crystal & case & method & remark & ¹⁷⁷Hf isotropic hyperfine parameter a$_{iso}$ [MHz] & ¹⁷⁷Hf anisotropic hyperfine parameter b (A∥ = a + 2b) [MHz] \\
\hline
m-hafnium(IV) oxide & hydrogen interstitial adjacent to an indium-for-hafnium substitution, charge -1, spin 1/2, about C1 symmetry, nucleus: Hf with 7 O at 2.04 to 2.24 Å, 3.54 Å from the atom with the most spin & DD-PBE0 on HSE06 geometries & hardly checked against measurements for such a metal; this charge is never the stable one; the orbital term is left out, and may be large; the isotropic part lacks core polarization & 12.9 & -0.38 \\